First-principles data

1. SnIn3O6 (R-3, #148): Boltzmann equation in r2SCAN fractional contribution of intermode tunnelling to κ_ph at T = 300 K from the phonon Boltzmann equation in r2SCAN 10.21 %, mean phonon Γ/ω at 300 K (r2SCAN BTE) 3.33 %
2. Bi3O2S3 (I4/mmm, #139): r2SCAN+rVV10 magnetization M 0.0 μB/atom
3. ZrY2N3 (C2/m, #12), (10-1)-oriented surface: r²SCAN specific surface energy 1.3 J m⁻²
4. Ta4Li2O11 (R-3c, #167), gap: own, wavelength: 589, thickness: 500: r2SCAN with independent particles and r2SCANh's gap, at long wavelengths independent-particle refractive index in the long-wavelength limit 2.10, IPA birefringence Δn(0) in the static limit 0.067
5. VBO4 (I-4, #82): r²SCAN optical dielectric constant calculated with r2SCAN 3.43
6. VNb3S6 (P6322, #182): r²SCAN heat of formation -1.4 eV per atom
7. Cu3Mg2Ge (P63/mmc, #194): r²SCAN √⟨v_F²⟩ 8.53 10⁵ m/s, ω_p,a 4.45 eV, unscreened plasma frequency along b 4.45 eV, ω_p,c 6.50 eV
8. Sc4SbS3 (P63/mmc, #194): r²SCAN ρ_calc 4.26 g/cm³, energy relative to the most stable decomposition products 38 meV/atom, E_coh 5.26 eV per atom, density of states at the Fermi level 0.55 per eV per atom
9. rhombohedral Sb (R-3m): r2SCAN+D4 magnetization M 0.0 μB/atom
10. ZnHf2 (I4/mmm, #139), (116)-oriented surface: r2SCAN+rVV10 E_vac − E_F 3.6 eV
11. C4N6 (Cmce, #64): HSE magnetization M 0.0 μB/atom
12. Bi2CeO4Se (P4/mmm, #123): the Bethe-Salpeter equation for an X-ray absorption spectrum (on r2SCAN's bands) σ_abs at the first O K-edge XAS peak (BSE) 1.09 Mb
13. Ga4GeSb2Se (I-42m): strained cells' levels (r2SCAN, without spin-orbit coupling) hole deformation potential 1.8 eV
14. Mo2Ba3O7 (I4/mmm, #139): PBE0 magnetization M 0.0 μB/atom
15. GaCdAsS (R3m, #160): r²SCAN aa component of the lattice thermal conductivity tensor at 300 K (BTE with r2SCAN force constants) 14.61 W m-1 K-1, component of the lattice thermal conductivity tensor along b at 300 K (DFT-r2SCAN, BTE) 14.61 W m-1 K-1, κ_L along c at 300 K (r2SCAN-BTE) 12.09 W m-1 K-1, mean free path above which phonons carry half of the heat at 300 K (Boltzmann transport, r²SCAN) 108.2 nm, κ_L (avg., isotopically pure, 300 K, r2SCAN-BTE) 14.23 W m-1 K-1, 4-phonon to total scattering rate ratio for heat-carrying modes (phonon BTE, r2SCAN, 300 K) 15.6 %
16. ZnZr2 (I4/mcm, #140): r²SCAN cell volume per atom 20 A^3/atom
17. MgMn2Sb2 (P-3m1), (01-11) surface: r²SCAN specific surface energy 0.7 J m⁻²
18. SrZn5 (Pnma): r²SCAN magnetization M 0.0 μB/atom
19. ScHf3Si4 (Pm), (010) surface: r²SCAN specific surface energy 1.8 J m⁻²
20. Cd4TeSe3 (Pmm2, #25): strained cells' stresses (r2SCAN+rVV10) P-wave modulus (AMSET input) 70 GPa
21. AlZnAsS (Pmn21, #31): r2SCANh, of the electrons alone, at long wavelengths optical index n 2.546, optical birefringence 0.045
22. BeGeN2 (I-42d, #122), (110)-oriented surface: r2SCAN+U specific surface energy 2.3 J m⁻²
23. Nb2Si (I4/mcm, #140): r²SCAN clean-limit λ_L (r2SCAN, SOC-corrected where applicable) 71 nm, ξ_clean (r²SCAN, incl. spin-orbit coupling correction, if any) 1041 nm, λ × mean-squared phonon energy from r2SCAN (SOC correction included, if any) 189 meV², ω_log (r2SCAN, with any SOC correction) 18.1 meV
24. Au (gold): Meep, on r2SCAN photomask dense-line image contrast 99.4 %, best focus (BF) difference between two pitches on the photomask 6.4 nm
25. RhZr3O (Cmcm, #63): Boltzmann equation in r2SCAN fractional contribution of intermode tunnelling to κ_ph at T = 300 K from the phonon Boltzmann equation in r2SCAN 4.49 %, mean phonon Γ/ω at 300 K (r2SCAN BTE) 2.04 %
26. Hf2AuAl3 (R-3m), (11-23) surface: r²SCAN specific surface energy 1.9 J m⁻²
27. Al2SiTe (I-42d): Boltzmann equation in r2SCAN fractional contribution of intermode tunnelling to κ_ph at T = 300 K from the phonon Boltzmann equation in r2SCAN 0.67 %, ratio of maximum to minimum directional lattice thermal conductivity at 300 K from the Boltzmann transport equation with the r2SCAN functional 1.10, r2SCAN BTE phonon thermal conductivity κ_ph in the direction of poorest heat conduction at 300 K 14.77 W m-1 K-1, mean phonon Γ/ω at 300 K (r2SCAN BTE) 0.67 %, r2SCAN direction-averaged lattice thermal conductivity κ_L at 300 K 15.8 W m-1 K-1
28. Ga2Mg3S6 (R3, #146): r2SCAN+rVV10 shear modulus of elasticity 20 GPa, modulus of elasticity 52 GPa
29. LaCoGe3 (I4mm): r²SCAN highest Γ-point phonon frequency without LO–TO splitting 269 cm^-1, frequency of the lowest-lying optical mode 105 cm^-1, ν(La) for oscillation in unison with its own images 109.9 cm^-1
30. Zn2CaSb2 (P-3m1, #164), (10-13)-oriented surface: r²SCAN specific surface energy 0.5 J m⁻²
31. In4HgP4S (R3m, #160): HSE calculated direct band gap 1.17 eV, calculated SOC-corrected band gap 1.13 eV
32. L10 PtNi (P4/mmm, #123), (100)-oriented surface: r²SCAN specific surface energy 2.3 J m⁻²